DFT results

At the DFT-PBEsol level, tetragonal Ag2Bi2ZrO4Se2 (space group #139) (+0.75% biaxial strain in the (001) plane) shows a hole effective mass mh* harmonically averaged over directions of 0.559 mₑ, a median optical excitation energy of 3.896 eV, a strain energy of 1.322 meV atom⁻¹ and an average in-plane stress (tensile positive) of 1.909 GPa.
At the BLYP level, tetragonal Al2SSe2 (space group #109) shows a hole effective mass mh* harmonically averaged over directions of 0.546 mₑ.
At the r²SCAN+D3(BJ) level, monoclinic CH7N7O4 (space group #7) (+0.75% biaxial strain in the (001) plane) (remark: doubtful) shows a hole effective mass mh* harmonically averaged over directions of 4.823 mₑ.
According to HSE06+D3, monoclinic C3H9ClSi (space group #11) (+3.6% shear strain between [001] and [010]) (remark: doubtful) has a hole effective mass mh* harmonically averaged over directions of 2.235 mₑ.
According to PBEsol+D3(BJ), cubic K2LiGaF6 (space group #225) (at 5 GPa) (remark: doubtful) has a hole effective mass mh* harmonically averaged over directions of 2.431 mₑ.
According to PBEsol+SOC, rhombohedral KTlMnSnI6 (space group #146) has a hole effective mass mh* harmonically averaged over directions of 0.477 mₑ, a highest spin moment of any atom of 4.327 Bohr magnetons and a maximum magnitude of the site-projected orbital moment of 0.030 Bohr magnetons.
At the DFT-r2SCAN level, orthorhombic PbZn2O3 (space group #71) (at 5 GPa) shows a hole effective mass mh* harmonically averaged over directions of 0.840 mₑ.
According to rVV10, orthorhombic C4H4I2ZnN2 (space group #74) (at 3 GPa) has a hole effective mass mh* harmonically averaged over directions of 0.492 mₑ.
According to GFN1-xTB (tight binding), Cu2MgCl4 (space group Aem2) (at 1 GPa) (remark: doubtful) has a hole effective mass mh* harmonically averaged over directions of 5.223 mₑ.
According to DFT-PBEsol, monoclinic Cs2UO2Cl4 (space group #12) (+0.75% biaxial strain in the (001) plane) (remark: doubtful) has a hole effective mass mh* harmonically averaged over directions of 8.310 mₑ.
At the r²SCAN+D3(BJ) level, triclinic C8H5ClN4 (space group #2) shows a hole effective mass mh* harmonically averaged over directions of 2.075 mₑ.
At the DFT (LDA) level, orthorhombic Mg2MnSe3 (space group #44) (remark: doubtful) shows a hole effective mass mh* harmonically averaged over directions of 0.425 mₑ.
At the DFT-r2SCAN level, orthorhombic Cs2ZnSi (space group #63) (-1% biaxial strain in the (001) plane) shows a hole effective mass mh* harmonically averaged over directions of 0.586 mₑ, a strain energy of 0.647 meV atom⁻¹ and an average in-plane stress (tensile positive) of -0.278 GPa.
According to DFT-PBEsol, 2H-ZnSe (-0.75% uniaxial strain along [1-100]) has a hole effective mass mh* harmonically averaged over directions of 0.277 mₑ, a strain energy of 0.305 meV atom⁻¹ and a tension-positive uniaxial stress of -0.581 GPa. As measured, unstrained ZnSe (zincblende, F-43m) has a hole mass of 0.6 m_e (300 K).
According to r²SCAN+D3(BJ), triclinic C13H12N2O2 (space group #2) (remark: doubtful) has a hole effective mass mh* harmonically averaged over directions of 4.248 mₑ.
At the DFT-r2SCAN level, tetragonal MgBr2 (space group #122) (remark: doubtful) shows a hole effective mass mh* harmonically averaged over directions of 4.194 mₑ.